{"formula": "AlGaP (18.75% Al)/AlGaP (37.5% Al) heterostructure, strained to Al0.375Ga0.625P (001)", "xc": "HSE06 + SOC", "conduction-band offset (second layer minus the first layer) [eV]": -0.120, "valence-band offset (first layer minus the second layer) [eV]": 0.114, "theoretical band gap E_g of the first layer [eV]": 2.242, "theoretical band gap E_g of the second layer [eV]": 2.235}
{"formula": "zircon-type CaCrO4(101) covered by cubic YZn(110)", "xc": "r2SCAN+rVV10", "minimum distance across the interface d_min [Å]": 2.03, "interfacial dipole energy [eV]": -2.83}
{"formula": "monolayer BiOBr on Ru(10-10)", "xc": "r2SCAN+rVV10", "rigid work of separation [J/m^2]": 0.746, "equilibrium interlayer distance d_eq [Å]": 2.488, "work function Φ of the contact [eV]": 4.848, "vacuum level shift on adding the 2D layer [eV]": -0.461}
{"formula": "crystalline HfTa on top of a-Al2O3, interfacial oxygen 4.5 nm⁻²", "xc": "DFT-r2SCAN", "remark": "a learned potential made the glass", "metal work function after separation from the dielectric [eV]": 3.843, "unrelaxed work of adhesion [J/m^2]": 3.067}
{"formula": "lanthanum in hexagonal close-packed cobalt at 500 K", "xc": "DFT-r2SCAN", "grain boundary segregation free energy [eV]": -1.021, "lowest site segregation energy ΔE_seg [eV]": -0.909, "excess volume per solute atom [Å3]": 15.707}
{"formula": "a-LaO1.09N0.27–4H-SiC interface", "xc": "dielectric-dependent PBE0", "remark": "a learned potential made the glass", "theoretical E_g (insulator) [eV]": 3.207}
{"formula": "diamond(001) with a Pd2B overlayer", "xc": "DFT-r2SCAN", "interfacial energy per unit area (γ_int) [J/m^2]": 4.20}
{"formula": "Im-3m W(100) on Pnnm CaCl2(010)", "xc": "r2SCAN+rVV10 with HSE06 band edges", "remark": "this method failed a lab check: a barrier's change between two metals on one substrate", "electron Schottky barrier [eV]": 2.44, "hole Schottky barrier [eV]": 4.60}